First-principles data

dimerized Si(100) (2×1) with a monolayer of H, one on each dimer atom, C atom (in C8H11O2Si; bonded to 3 H and O; one of 2 alike) of the adsorbed product of the step Si-H* + SiPh(OMe)3 → Si-SiPh(OMe)2* + MeOH, surface coverage 0.85 nm⁻² by PBEsol ΔSCF on r²SCAN+rVV10 geometries (remark: its lab check passed, but had no case like this; the product may have lower forms) -> core-level C 1s binding energy (from the vacuum level of the adsorbate-free surface, calibrated to one measured line) 291.08 eV
W(110) (clean surface), C atom (in C8H10O2Ru; bonded to 3 C and Ru; one of 2 alike) of the adsorbed product of the step Ru(dmbd)(CO)3 → Ru(dmbd)(CO)2* + CO* (dmbd = 2,3-dimethylbutadiene), surface coverage 0.88 nm⁻² by PBEsol ΔSCF on r²SCAN+rVV10 geometries (remark: its lab check passed, but had no case like this; the product may have lower forms; a charge-transfer final state, so the main line may lie higher) -> core-level C 1s binding energy (from the Fermi level, calibrated to one measured line) 284.50 eV
amorphous SiO₂ with 4.1 Si-CH₃ groups/nm², C atom (in C5H8O2; bonded to O and 3 C; C-O 1.40 Å, C-C 1.50 to 1.52 Å) of reacted acetylacetone (enol) (turned into C6H11O2 (with CH3 from the slab, on Si)), surface coverage 0.69 nm⁻² by HSE06 ΔSCF on r²SCAN+rVV10 geometries (remark: its lab check passed, but had no case like this; one small patch, and a learned potential made the glass; other products may be lower) -> core-level C 1s binding energy (from the vacuum level of the adsorbate-free surface, calibrated to one measured line) 291.13 eV
Ru(0001) (clean surface), C atom (in C6H14N; bonded to 3 H and C; one of 4 alike) of the adsorbed product of the step SiH3(NiPr2) → SiH3* + NiPr2*, surface coverage 0.99 nm⁻² by RPBE ΔSCF on r²SCAN+rVV10 geometries (remark: its lab check passed, but had no case like this; the product may have lower forms; a charge-transfer final state, so the main line may lie higher) -> core-level C 1s binding energy (from the Fermi level, calibrated to one measured line) 284.77 eV
bare Mo(110), C atom (bonded to 3 F and C; C-F 1.33 to 1.38 Å, C-C 1.50 Å) of intact adsorbed hexafluoroacetylacetone (enol), coverage 0.89 per nm² by PBEsol ΔSCF on r²SCAN+rVV10 geometries (remark: its lab check passed, but had no case like this) -> core-level C 1s binding energy (from the Fermi level, calibrated to one measured line) 291.66 eV
hydroxylated monoclinic HfO2(-111), with 2.3 terminal OH and 2.3 bridging OH per nm², C atom (bonded to 3 H and Si; one of 3 alike) of intact adsorbed SiMe3(OEt), coverage 0.76 per nm² by r²SCAN ΔSCF on r²SCAN+rVV10 geometries (remark: its lab check passed, but had no case like this) -> core-level C 1s binding energy (from the vacuum level of the adsorbate-free surface, calibrated to one measured line) 289.24 eV
amorphous Al2O3 with 7.2 OH per nm², C atom (bonded to 3 H and C; 0.8 Å above the adsorbate-free surface's top heavy atom) of intact adsorbed acetylacetone (enol), coverage 0.90 per nm² by HSE06 ΔSCF on r²SCAN+rVV10 geometries (remark: one small patch, and a learned potential made the glass; the surface is metastable, as it has a lower form) -> core-level C 1s binding energy (from the vacuum level of the adsorbate-free surface, calibrated to one measured line) 291.05 eV
β-Si₃N₄ (0001) with surface densities of 6.0 nm⁻² for NH₂ and 6.0 nm⁻² for NH, C atom (bonded to H, O and 2 C; one of 4 alike) of intact adsorbed Hf(OiPr)4, surface coverage 0.67 nm⁻² by PBEsol ΔSCF on r²SCAN+rVV10 geometries (remark: its lab check passed, but had no case like this) -> core-level C 1s binding energy (from the vacuum level of the adsorbate-free surface, calibrated to one measured line) 290.50 eV
OH-terminated amorphous InGaZnO₄ (6.9 OH nm⁻²), C atom (in C6H15O3Si; bonded to 3 H and C; one of 3 alike) of the adsorbed product of the step O-H* + Si(OEt)4 → O-Si(OEt)3* + EtOH, surface coverage 0.86 nm⁻² by HSE06 ΔSCF on r²SCAN+rVV10 geometries (remark: its lab check passed, but had no case like this; one small patch, and a learned potential made the glass; the surface is metastable, as it has a lower form; the product may have lower forms) -> core-level C 1s binding energy (from the vacuum level of the adsorbate-free surface, calibrated to one measured line) 289.77 eV
bare InP(110), C atom (in C2H6N; bonded to 3 H and N; one of 2 alike) of the adsorbed product of the step SiMe3(NMe2) → SiMe3* + NMe2*, coverage 0.68 per nm² by r²SCAN ΔSCF on r²SCAN+rVV10 geometries (remark: its lab check passed, but had no case like this; the product may have lower forms) -> core-level C 1s binding energy (from the vacuum level of the adsorbate-free surface, calibrated to one measured line) 289.59 eV